formula, symmetry, method, remark, formation energy [eV/atom], lab value
YLiAu4, R3m, DFT (PBEsol), -, -0.61, -
chalcopyrite CuBS2, -, HSE06 hybrid DFT, doubtful: it includes the strain energy of another functional's geometry, -0.45, -
In2Al3As4Sb, R3m, DFT-LDA, -, -0.27, -
Sr2CdO3, Imm2, r2SCAN meta-GGA, -, -2.38, -
BaSrPtI, P21/m, r2SCAN meta-GGA, -, -1.34, -
Mo4Se5STe2, P1, MACE-MPA-0+D3(BJ) (machine-learned potential), -, -0.61, -
lithium phosphate, P-43m, r2SCAN meta-GGA, -, -2.45, "Li3PO4 (lithiophosphatite): formation enthalpy = -2092 kJ/mol, or -2.7103 eV/atom (298 K)"
Cd4SnTe5, R3m, HSE06 hybrid DFT, -, -0.47, -
Zr4NiPd, I422, r2SCAN+rVV10, -, -0.39, -
Mg2Hg2ZnTe5, R3m, DFT (PBEsol), -, -0.45, -
ordered Hf0.5Zr0.5S2, P2/m, HSE06+D3(BJ), -, -1.87, -
Mg2Cu3S4Te, R3m, HSE06 hybrid DFT, -, -0.46, -
Ca3MgAg2, P4/mmm, DFT (PBEsol), -, -0.22, -
HfNb3S6Te2, P3m1, rVV10, -, -1.03, -
BaAu2SiSe4, I222, SCAN, doubtful: it includes the strain energy of another functional's geometry, -0.85, -
SrYAgS3, Cmcm, PET-OMat-S (machine-learned potential), -, -1.62, -
La2Rh, P-3m1, rev-vdW-DF2, -, -0.49, -
MgGa2, Fd-3m, DFT (PBEsol), -, -0.08, MgGa2 (phase not stated): formation enthalpy = -34.2 kJ/mol (referred to solid Mg and solid Ga)
CuSiS3, Pmma, HSE06+D3(BJ), -, -0.48, -
AlSeF, C2/m, rSCAN, doubtful: it includes the strain energy of another functional's geometry, -2.12, -
PtZn2Cu, Cmmm, HSE06 hybrid DFT, -, -0.43, -
LaPdGe, I41md, HSE06 hybrid DFT, -, -1.08, -
WSiGe, P3212, BEEF-vdW, -, 0.02, -
In2Se2BrI, Cm, PET-OMat-S+D3(BJ) (machine-learned potential), -, -0.70, -
MoPd6Al, P4/mmm, rev-vdW-DF2, doubtful: it includes the strain energy of another functional's geometry, -0.34, -
Gd2Co5IrPt4, Immm, DFT (PBEsol), -, -0.35, -
LiHf2Ti, P4/mmm, DFT (PBEsol), -, 0.15, -
Ta3VW4, P4/mmm, DFT (PBEsol), -, -0.07, -
BaPt4Ga, F-43m, DFT-LDA, -, -0.45, -
VCoGa2, P4/mmm, PET-OMat-S (machine-learned potential), -, -0.20, -
LaNi4Cu, F-43m, SevenNet-0 (machine-learned potential), -, -0.22, "LaNi4Cu (P6/mmm): formation enthalpy = -34.2 kcal/mol (298 K, aluminum solution calorimetry)"
InGaY4Sb6, Cm, MACE-MPA-0 (machine-learned potential), -, -0.53, -